1. Pb$_{2}$SeS [P4/mmm]: PBE (remark: doubtful: the cell and its end members may not have kept one structure) enthalpy of mixing ΔH$_{mix}$ from the Fm$\bar{3}$m end members PbS and PbSe 12.63 meV/atom
2. Pb4SeS3 [Pm-3m]: PBE0 (remark: doubtful: it includes the strain energy of another functional's geometry) enthalpy of mixing ΔH$_{mix}$ from the Fm$\bar{3}$m end members PbS and PbSe 9.754 meV/atom